crystal	symmetry	system	functional	work function [eV]
hexagonal La3Ir2PtSn3	P-62m	(10-10) surface plane, 6.5 Å thin film	DFT-r2SCAN	2.54
tetragonal Mn3Ni	I4/mmm	(100) surface plane, 3.5 Å thin film	DFT-r2SCAN	3.71